Calculated properties

Sn<sub>2</sub>CdZnSb<sub>4</sub> in No. 82 by sX-LDA -> ΔE<sub>mix</sub> vs. I-42d ZnSnSb<sub>2</sub> and I-42d CdSnSb<sub>2</sub> 4.181 meV/atom